Computed values

| Formula | Space group | Theory | Formation energy [eV per atom] |
|---|---|---|---|
| orthorhombic MnPdGe | Ima2 | DFT (r2SCAN) | -0.40 |
| triclinic AgMnF5 | P-1 | r²SCAN+U | -2.18 |
| tetragonal ZnAl2Se4 | I-42m | DFT (r2SCAN) | -0.98 |
| rhombohedral InGeTe3 | R-3 | r²SCAN+rVV10 | -0.26 |
| rhombohedral Na3YCl6 | R-3 | DFT-PBE | -2.06 |
| low-temperature orthorhombic La2NiO4 | - | DFT-PBE | -2.60 |
| triclinic TlC4F | P1 | r²SCAN+rVV10 | -0.59 |
| rhombohedral Ba3Ta2O8 | R-3m | DFT-PBE | -2.98 |
| monoclinic ThVO4F | P2_1/c | DFT (r2SCAN) | -3.43 |
| hexagonal YSc5Ga3 | P6_322 | DFT-PBE | -0.46 |
| trigonal Sm2ScN3 | P-3m1 | DFT-PBE | -1.51 |
| tetragonal K2OsO2Cl4 | I4/mmm | DFT-PBE | -1.33 |
| LiNbO3-type FeScO3 | - | r²SCAN+U | -2.79 |
| ReO3-type CaZrF6 | - | r²SCAN0 | -4.23 |
| triclinic Cu2MgO4 | P-1 | DFT (r2SCAN) | -1.23 |
| NaTlSn2 | I4/mmm | DFT (r2SCAN) | -0.07 |
| orthorhombic Ta6Si2B | Amm2 | DFT-PBE | -0.46 |
| ErPd2Pb Heusler compound | - | DFT (r2SCAN) | -0.76 |
| rhombohedral KYTe2 | R-3m | HSEsol | -1.62 |
| Au3TaSe4 | P-43m | r²SCAN+rVV10 | -0.29 |
| orthorhombic Li7Rh | Fmm2 | DFT (r2SCAN) | 0.00 |
| monoclinic CsTlWO4 | Cm | HSEsol | -1.90 |
| CrWCl6F | P42/mmc | r²SCAN+U | -1.33 |
| tetragonal YPt2Ge2 | P4/nmm | DFT (r2SCAN) | -0.93 |